DFT results

Compound, Case, Theory, Remark, Result
aqueous cleavage of the Ga-O bond of [Ga(OH)3-OSi(OH)3]⁻ (a cluster model of a silicate of Ga) by HF with H3O⁺, "route starting with metal binding of the new group, in 1 M pre-associated etchant with 3 extra explicit solvent waters", ωB97M-V/SMD//B3LYP-D4, "this method missed its lab check; includes the metal's uptake of water; the metal may hold too few waters; forms with a further bridge, which can be much lower, were left out", "Gibbs energy change ΔG for forming the prereaction complex from the separated reactants at 25 °C -42.9 kJ mol⁻¹; ΔG‡(TS1) vs. separated reactants (Ga–F formation, 25 °C) -18.4 kJ mol⁻¹; free energy of intermediate 1 (bond not yet cleaved, new ligand other than water bound to the metal) at 25 °C with respect to the separated reactants -62.0 kJ mol⁻¹; free energy of the hydrogen-transfer transition state TS2 with respect to the isolated reactants at 25 °C -46.9 kJ mol⁻¹; ΔG of the second intermediate vs. separated reactants (bond intact, new ligand other than H2O on the metal, 25 °C) -49.0 kJ mol⁻¹; relative Gibbs energy of TS3 (Ga-O scission, 25 °C, separated reactants = 0) -34.0 kJ mol⁻¹"
aqueous oxidation of the Si-C bond of Si(OH)3-CH2SiH3 (a cluster model of SiC or SiCO) by HO2⁻, "3 extra explicit H2O, [etchant] = 1 M, multistep oxidation pathway", ωB97M-V/SMD//B3LYP-D4, this method missed its lab check, "Gibbs energy change ΔG for forming the prereaction complex from the separated reactants at 25 °C -10.6 kJ mol⁻¹; ΔG‡(TS1) vs. separated reactants (Si–O formation, 25 °C) 28.0 kJ mol⁻¹; free energy ΔG of the reaction intermediate referenced to infinitely separated reactants (adduct, 25 °C) 18.7 kJ mol⁻¹; relative Gibbs energy of the post-reaction complex (25 °C, separated reactants as zero) -311.1 kJ mol⁻¹"
aqueous cleavage of the Ge-Si bond of Ge(OSiH3)2(SiH3)-SiH3 (a cluster model of SiGe under its native oxide) by HF, "1 M etchant, 3 more waters treated explicitly, associative channel", r²SCAN-D4/SMD//B3LYP-D4, this method missed its lab check, "Gibbs energy change ΔG for forming the prereaction complex from the separated reactants at 25 °C 26.5 kJ mol⁻¹; free energy ΔG of the reaction intermediate referenced to infinitely separated reactants (adduct, 25 °C) 45.0 kJ mol⁻¹; Gibbs free energy ΔG at 25 °C of the second transition state, in which the Ge–Si bond breaks and H is transferred, referenced to infinitely separated reactants 150.3 kJ mol⁻¹; relative Gibbs energy of the post-reaction complex (25 °C, separated reactants as zero) 2.8 kJ mol⁻¹"
Si–O bond cleavage by aqueous F⁻ in the low-k organosilicate cluster model Si(CH3)(OH)2-OH, "1 M etchant, 3 more waters treated explicitly, associative channel", ωB97M-V/SMD//B3LYP-D4, this method missed its lab check, "Gibbs energy change ΔG for forming the prereaction complex from the separated reactants at 25 °C 5.8 kJ mol⁻¹; ΔG‡(TS1) vs. separated reactants (Si–F formation, 25 °C) 56.3 kJ mol⁻¹; free energy ΔG of the reaction intermediate referenced to infinitely separated reactants (adduct, 25 °C) 42.7 kJ mol⁻¹; Gibbs free energy ΔG at 25 °C of the second transition state, in which the Si–O bond breaks and H is transferred, referenced to infinitely separated reactants 84.0 kJ mol⁻¹; relative Gibbs energy of the post-reaction complex (25 °C, separated reactants as zero) 31.8 kJ mol⁻¹"
aqueous cleavage of the Sn-O bond of Sn(CH3)(OH)2-OSn(OH)2CH3 (a cluster model of a tin-oxo resist) by HF2⁻, "explicit solvation by 3 further H2O, 1 mol dm⁻³ etchant, mechanism in which the metal first coordinates the new ligand", LC-ωPBE-D3(BJ)/SMD//B3LYP-D4, "this method missed its lab check; includes the metal's uptake of water; the metal may hold too few waters; forms with a further bridge, which can be much lower, were left out", "Gibbs energy change ΔG for forming the prereaction complex from the separated reactants at 25 °C 13.3 kJ mol⁻¹; free energy of intermediate 1 (bond not yet cleaved, new ligand other than water bound to the metal) at 25 °C with respect to the separated reactants -21.3 kJ mol⁻¹; free energy of the second transition state (formation of the Sn–F bond) relative to the isolated reactants at 25 °C 2.0 kJ mol⁻¹; ΔG of the second intermediate vs. separated reactants (bond intact, new ligand other than H2O on the metal, 25 °C) -43.4 kJ mol⁻¹; Gibbs energy ΔG of transition state 3 (involving 2 hydrogen transfers) at 25 °C referenced to the reactants at infinite separation -17.9 kJ mol⁻¹; third-intermediate free energy relative to infinitely separated reactants (non-water ligand added to the metal, bond still intact, T = 25 °C) -44.0 kJ mol⁻¹"
"aqueous-phase, H2PO4⁻-mediated Si–N hydrolysis of the SiN_x cluster model Si(OH)3-N(SiH3)2", "1 M etchant, 3 more waters treated explicitly, associative channel", LC-ωPBE-D3(BJ)/SMD//B3LYP-D4, this method missed its lab check, "Gibbs energy change ΔG for forming the prereaction complex from the separated reactants at 25 °C 7.5 kJ mol⁻¹; ΔG‡(TS1) vs. separated reactants (Si–O formation, 25 °C) 81.2 kJ mol⁻¹; free energy ΔG of the reaction intermediate referenced to infinitely separated reactants (adduct, 25 °C) 66.7 kJ mol⁻¹; relative Gibbs energy of the post-reaction complex (25 °C, separated reactants as zero) -21.5 kJ mol⁻¹"
F⁻-assisted Si–O hydrolysis step in the aqueous etching of SiO2 (modeled by the Si(OH)3-OSi(OH)3 cluster), "1 M etchant, 3 more waters treated explicitly, associative channel", PBE0-D3(BJ)/SMD//B3LYP-D4, this method missed its lab check, "Gibbs energy change ΔG for forming the prereaction complex from the separated reactants at 25 °C -16.9 kJ mol⁻¹; free energy ΔG of the reaction intermediate referenced to infinitely separated reactants (adduct, 25 °C) 51.2 kJ mol⁻¹; Gibbs free energy ΔG at 25 °C of the second transition state, in which the Si–O bond breaks and H is transferred, referenced to infinitely separated reactants 55.1 kJ mol⁻¹; relative Gibbs energy of the post-reaction complex (25 °C, separated reactants as zero) -10.1 kJ mol⁻¹"
NH3 attack on Si(OH)3-F with Si–F cleavage in water, "1 M etchant, 3 more waters treated explicitly, associative channel", ωB97M-V/SMD//B3LYP-D4, this method missed its lab check, "Gibbs energy change ΔG for forming the prereaction complex from the separated reactants at 25 °C 16.4 kJ mol⁻¹; ΔG‡(TS1) vs. separated reactants (Si–N formation, 25 °C) 35.6 kJ mol⁻¹; free energy ΔG of the reaction intermediate referenced to infinitely separated reactants (adduct, 25 °C) 18.5 kJ mol⁻¹; G_rel(TS2) at 25 °C (Si–F bond rupture, isolated reactants = 0) 71.4 kJ mol⁻¹; relative Gibbs energy of the post-reaction complex (25 °C, separated reactants as zero) 67.6 kJ mol⁻¹"
aqueous-phase Ge–H bond cleavage by H2O in a GeH(GeH3)2–H cluster representing germanium, "in neat water with 6 additional explicit waters, direct route without adduct formation", LC-ωPBE-D3(BJ)/SMD//B3LYP-D4, this method missed its lab check, "Gibbs energy change ΔG for forming the prereaction complex from the separated reactants at 25 °C 15.5 kJ mol⁻¹; G(TS) − ΣG(isolated reactants) at 25 °C for Ge–O formation and Ge–H scission with H transfer 190.4 kJ mol⁻¹; relative Gibbs energy of the post-reaction complex (25 °C, separated reactants as zero) 21.8 kJ mol⁻¹"
splitting of the silicon model compound SiH(OH)2-SiH3 at the Si-Si bond by the HF2⁻ anion in water, "1 M etchant, 3 more waters treated explicitly, associative channel", ωB97M-V/C-PCM//B3LYP-D4, this method missed its lab check, "Gibbs energy change ΔG for forming the prereaction complex from the separated reactants at 25 °C 10.9 kJ mol⁻¹; ΔG‡(TS1) vs. separated reactants (Si–F formation, 25 °C) 53.8 kJ mol⁻¹; ΔG for forming the first intermediate, an adduct, from the separate reactants at 25 °C 26.2 kJ mol⁻¹; Gibbs free energy ΔG at 25 °C of the second transition state, in which the Si–Si bond breaks, referenced to infinitely separated reactants 48.6 kJ mol⁻¹; Gibbs free energy change at 25 °C from the separated reactants to the second intermediate, with the bond broken and a new group bonded to the central atom 27.1 kJ mol⁻¹; free energy of the H-transfer transition state TS3 relative to the isolated reactants at 25 °C 33.2 kJ mol⁻¹"
"aqueous oxidation of the Si-Si bond of SiF-Si at a corner of a ten-atom cage cut from silicon and capped with H, as on a (111) face (a cluster model of silicon) by peracetic acid", "3 extra explicit H2O, [etchant] = 1 M, multistep oxidation pathway", PBE0-D3(BJ)/SMD//B3LYP-D4, this method missed its lab check, "Gibbs energy change ΔG for forming the prereaction complex from the separated reactants at 25 °C 22.5 kJ mol⁻¹; free energy ΔG of the reaction intermediate referenced to infinitely separated reactants (adduct, 25 °C) 70.5 kJ mol⁻¹; Gibbs energy at 25 °C of the second activated complex (formation of Si–O, scission of Si–Si and O–O, transfer of hydrogen) taking the separated reactants as zero 74.7 kJ mol⁻¹; relative Gibbs energy of the post-reaction complex (25 °C, separated reactants as zero) -453.8 kJ mol⁻¹"
"aqueous-phase reaction SiH2(OH)-Si(SiH3)(GeH3)2 + OH⁻ (Si–Si cleavage, SiGe cluster model)", "adduct-free direct pathway, 1 M etchant, 3 added explicit waters", r²SCAN-D4/SMD//B3LYP-D4, this method missed its lab check, "Gibbs energy change ΔG for forming the prereaction complex from the separated reactants at 25 °C -15.9 kJ mol⁻¹; ΔG‡ relative to separated reactants at 25 °C (TS1: Si–O forming, Si–Si breaking, H transfer) 51.7 kJ mol⁻¹; ΔG of the intermediate vs. separated reactants (bond broken, new group bound to the center, 25 °C) -36.2 kJ mol⁻¹; free energy of the hydrogen-transfer transition state TS2 with respect to the isolated reactants at 25 °C -28.9 kJ mol⁻¹; relative Gibbs energy of the post-reaction complex (25 °C, separated reactants as zero) -87.9 kJ mol⁻¹"
ring-opening reaction between aqueous HF2⁻ and the strained-SiO2 model compound Si(OH)2O(SiH2O) via Si–O scission at Si(OH)2-O, "1 M etchant, 3 more waters treated explicitly, associative channel", ωB97M-V/SMD//B3LYP-D4, this method missed its lab check, "Gibbs energy change ΔG for forming the prereaction complex from the separated reactants at 25 °C 8.7 kJ mol⁻¹; ΔG at 25 °C from the separated reactants to the first transition state (Si–F bond formation with hydrogen transfer) 18.9 kJ mol⁻¹; free energy ΔG of the reaction intermediate referenced to infinitely separated reactants (adduct, 25 °C) -34.3 kJ mol⁻¹; Gibbs free energy ΔG at 25 °C of the second transition state, in which the Si–O bond breaks and H is transferred, referenced to infinitely separated reactants -33.1 kJ mol⁻¹; relative Gibbs energy of the post-reaction complex (25 °C, separated reactants as zero) -100.1 kJ mol⁻¹"
the aqueous cleavage of the Mo-O bond of MoO2(OH)-OMoO2OH (a cluster model of MoO3) by H3PO4, "3 further explicit waters, etchant at 1 mol/L, a path on which the metal first binds the new group", ωB97M-V/SMD//B3LYP-D4, "this method missed its lab check; includes the metal's uptake of water; the metal may hold too few waters; forms with a further bridge, which can be much lower, were left out", "Gibbs energy change ΔG for forming the prereaction complex from the separated reactants at 25 °C 10.6 kJ mol⁻¹; ΔG‡(TS1) vs. separated reactants (Mo–O formation, 25 °C) 28.0 kJ mol⁻¹; Gibbs free energy of the intermediate (bond intact, new non-water ligand on the metal) relative to the separated reactants at 25 °C 18.1 kJ mol⁻¹; G_rel(TS2) at 25 °C (Mo–O bond rupture, isolated reactants = 0) 29.2 kJ mol⁻¹; relative Gibbs energy of the post-reaction complex (25 °C, separated reactants as zero) 18.5 kJ mol⁻¹"
the aqueous oxidation of the Ge-H bond of GeH(SiH3)F-H (a cluster model of SiGe) by H2O2, "3 further explicit waters, etchant at 1 mol/L, multistep oxidation", PBE0-D3(BJ)/SMD//B3LYP-D4, this method missed its lab check, "Gibbs energy change ΔG for forming the prereaction complex from the separated reactants at 25 °C 25.4 kJ mol⁻¹; free energy ΔG of the reaction intermediate referenced to infinitely separated reactants (adduct, 25 °C) 61.7 kJ mol⁻¹; G(TS2) − G(separated reactants) at 25 °C (TS2: H–O formation, Ge–H and O–O cleavage) 127.1 kJ mol⁻¹; relative Gibbs energy of the post-reaction complex (25 °C, separated reactants as zero) -359.1 kJ mol⁻¹"
the aqueous oxidation of the Ge-Si bond of Ge(GeH3)2(OH)-SiH3 (a cluster model of SiGe) by peracetic acid, "3 further explicit waters, etchant at 1 mol/L, multistep oxidation", r²SCAN-D4/SMD//B3LYP-D4, this method missed its lab check, "Gibbs energy change ΔG for forming the prereaction complex from the separated reactants at 25 °C 13.4 kJ mol⁻¹; Gibbs energy change on forming the intermediate (bond not yet broken) from the isolated reactants at 25 °C 43.8 kJ mol⁻¹; Gibbs energy of the second transition state relative to the separated reactants (Ge-O forms, Ge-Si breaks and O-O breaks, 25 °C) 35.4 kJ/mol; relative Gibbs energy of the post-reaction complex (25 °C, separated reactants as zero) -419.3 kJ mol⁻¹"